Computed values

PBE0 run on KTl₂Bi₃S₆ in C2/m (remark: doubtful: it includes the strain energy of another functional's geometry) finished: mixing energy relative to TlBiS₂ and KBiS₂ in the R-3m structure = -2.632 meV atom⁻¹